Mg4Cd4S4Te3Se in I4/mmm, #139; r2SCAN; density: 5.170 g/cm³; mean distance to the nearest neighbour: 2.812 Å; lattice constant a: 8.020 Å; lattice constant c: 11.36 Å; mean distance from Se to its 6 nearest neighbours: 2.776 Å; mean distance from Te to its 6 nearest neighbours: 2.857 Å
ZnCd3Hg2S6 in P1; HSE06; density: 5.598 g/cm³; mean distance to the nearest neighbour: 2.468 Å; lattice constant a: 6.717 Å; lattice constant b: 7.126 Å; lattice constant c: 7.128 Å; mean distance from Cd to its 4 nearest neighbours: 2.544 Å
CoPt2Si3 in P2_1/m, #11; r2SCAN; density: 11.05 g/cm³; mean distance to the nearest neighbour: 2.368 Å; lattice constant a: 5.887 Å; lattice constant b: 3.342 Å; lattice constant c: 8.160 Å; β of the conventional cell: 92.75 °
YbPd4Pt in Cmmm, #65; r2SCAN; density: 12.44 g/cm³; mean distance to the nearest neighbour: 2.707 Å; lattice constant a: 5.243 Å; lattice constant b: 9.126 Å; lattice constant c: 4.430 Å; mean distance from Pt to its 6 nearest neighbours: 2.645 Å
AgAuSn2 in Pnnm, #58; r2SCAN; density: 9.767 g/cm³; mean distance to the nearest neighbour: 2.835 Å; mean distance from Au to its 8 nearest neighbours: 2.860 Å; mean distance from Ag to its 8 nearest neighbours: 2.860 Å
La2YScO6 in R3, #146; HSE06; density: 5.580 g/cm³; mean distance to the nearest neighbour: 2.198 Å; lattice constant a: 5.834 Å; lattice constant c: 15.38 Å; mean distance from Y to its 6 nearest neighbours: 2.283 Å; mean distance from Sc to its 6 nearest neighbours: 2.154 Å
Zr4Rh4In3Ga in Imm2, #44; r2SCAN; density: 8.991 g/cm³; mean distance to the nearest neighbour: 2.707 Å; lattice constant a: 4.522 Å; lattice constant b: 12.22 Å; lattice constant c: 7.956 Å; mean distance from Ga to its 3 nearest neighbours: 2.549 Å
TaTi3Nb10Pd2 in Pmmm; r2SCAN; density: 8.829 g/cm³; mean distance to the nearest neighbour: 2.817 Å; lattice constant a: 6.413 Å; lattice constant b: 6.541 Å; lattice constant c: 6.575 Å; mean distance from Ta to its 8 nearest neighbours: 2.818 Å
Ho2CP2O2 in C2/m, #12; PBEsol; density: 6.132 g/cm³; mean distance to the nearest neighbour: 1.984 Å; mean distance from P to its nearest neighbour: 1.631 Å
Sr4PdAu3Zn4 in Pm, #6; r2SCAN; density: 7.790 g/cm³; mean distance to the nearest neighbour: 2.870 Å; lattice constant a: 7.556 Å; lattice constant b: 4.671 Å; lattice constant c: 7.908 Å; β of the conventional cell: 90.05 °
MgCuAgZn6 in Cm, #8; PBEsol; density: 7.547 g/cm³; mean distance to the nearest neighbour: 2.653 Å; lattice constant a: 8.652 Å; lattice constant b: 3.762 Å; lattice constant c: 8.357 Å; β of the conventional cell: 108.0 °
V6Cu3Ag in Amm2, #38; r2SCAN; density: 7.625 g/cm³; mean distance to the nearest neighbour: 2.546 Å; lattice constant a: 4.302 Å; lattice constant b: 4.301 Å; lattice constant c: 14.22 Å; mean distance from Cu to its 14 nearest neighbours: 2.756 Å
FePd2SeS in Ima2, #46; PBEsol; density: 8.668 g/cm³; mean distance to the nearest neighbour: 2.284 Å; lattice constant a: 4.966 Å; lattice constant b: 10.17 Å; lattice constant c: 5.762 Å; mean distance from Se to its 7 nearest neighbours: 2.563 Å
K2Rb3AuO2Te in Pmm2, #25; HSE06; density: 3.903 g/cm³; mean distance to the nearest neighbour: 2.620 Å; lattice constant a: 5.577 Å; lattice constant b: 5.687 Å; lattice constant c: 9.271 Å; mean distance from K to its 2 nearest neighbours: 2.718 Å
Lu8C3N in R-3m, #166; r2SCAN; density: 10.06 g/cm³; mean distance to the nearest neighbour: 2.389 Å; lattice constant a: 6.928 Å; lattice constant c: 17.28 Å; mean distance from Lu to its 3 nearest neighbours: 2.391 Å
FeMnCo2Ni8 in P-31m, #162; r2SCAN; density: 8.874 g/cm³; mean distance to the nearest neighbour: 2.473 Å; lattice constant a: 4.316 Å; lattice constant c: 8.098 Å; mean distance from Co to its 12 nearest neighbours: 2.488 Å; mean distance from Mn to its 12 nearest neighbours: 2.502 Å
Ti3Fe3As2P in P-6, #174; r2SCAN; density: 7.034 g/cm³; mean distance to the nearest neighbour: 2.374 Å; lattice constant a: 6.043 Å; lattice constant c: 3.673 Å; mean distance from P to its 9 nearest neighbours: 2.438 Å; mean distance from As to its 9 nearest neighbours: 2.488 Å
Ca3Hg2P4 in C2/m, #12; r2SCAN; density: 5.355 g/cm³; mean distance to the nearest neighbour: 2.629 Å; lattice constant a: 15.45 Å; lattice constant b: 4.260 Å; lattice constant c: 6.604 Å; β of the conventional cell: 113.0 °
K2NaAu3C6 in C2/m, #12; PBEsol; density: 4.916 g/cm³; mean distance to the nearest neighbour: 1.832 Å; lattice constant a: 11.74 Å; lattice constant b: 5.819 Å; lattice constant c: 7.771 Å; β of the conventional cell: 103.5 °
Nb2CrW2 in C2/m; r2SCAN; density: 12.65 g/cm³; mean distance to the nearest neighbour: 2.669 Å; lattice constant a: 13.17 Å; lattice constant b: 4.455 Å; lattice constant c: 5.472 Å; β of the conventional cell: 98.20 °
Fe4PdPtNi10 in P2/m, #10; r2SCAN; density: 10.02 g/cm³; mean distance to the nearest neighbour: 2.470 Å; lattice constant a: 5.086 Å; lattice constant b: 3.570 Å; lattice constant c: 10.14 Å; β of the conventional cell: 90.19 °
Y3Cu2Pd2Ga4 in Cm; r2SCAN; density: 7.258 g/cm³; mean distance to the nearest neighbour: 2.658 Å; lattice constant a: 15.71 Å; lattice constant b: 4.151 Å; lattice constant c: 6.875 Å; β of the conventional cell: 115.3 °
InGa2S4 in Pm; rev-vdW-DF2; density: 4.429 g/cm³; mean distance to the nearest neighbour: 2.417 Å; lattice constant a: 6.484 Å; lattice constant b: 3.641 Å; lattice constant c: 12.28 Å; β of the conventional cell: 98.46 °
Ga4Sb3As in Cm, #8; r2SCAN; density: 5.472 g/cm³; mean distance to the nearest neighbour: 2.562 Å; lattice constant a: 15.81 Å; lattice constant b: 4.244 Å; lattice constant c: 7.346 Å; β of the conventional cell: 117.7 °